## InGaZnO₄ in the amorphous phase, In atom (bonded to 6 O; 3.88 Å from the defect) at interstitial H (charge +1; as a hydroxyl; nearest metals Zn at 2.3 Å, In at 2.5 Å, Zn at 2.6 Å, Ga at 2.6 Å and Zn at 2.8 Å)
r²SCAN results
remark: not checked against measurements; a learned potential made the glass; without the cell's charged background, about 0.2 eV higher per unit of positive charge; with the core hole its sign may differ
initial-state In 1s binding-energy shift (relative to its element's mean in the defect-free film): 0.35 eV
initial-state In 1s binding-energy shift (relative to the same atom without the defect): -0.01 eV